Simulation summary

compound  system  functional  remark  result
surface reaction CH₂NCCH* + O* ⟶ CHCNCH* + OH* on the Ru(101̄1) slab  -  rev-vdW-DF2  not checked against measurements  energy of reaction with all species adsorbed separately 0.71 eV
clean (110) facet of Mo  reaction C5H7N2* + H2 → IMe + H* at a full inhibitor layer of 1,3-dimethylimidazol-2-ylidene (bound by IMe → C5H7N2* + ½ H2; 2.6 per nm²), 1.54 nm² periodic slab model  RPBE//r2SCAN+rVV10  r2SCAN+rVV10 missed its lab check on layers' densities and losses  final-state energy with products adsorbed, relative to reactants at infinite separation -0.67 eV; ΔEr for non-interacting reactants going to non-interacting products -0.21 eV; reaction energy from the separated reactants to the separated products, with the surface annealed -0.47 eV; gaseous product desorption energy 0.46 eV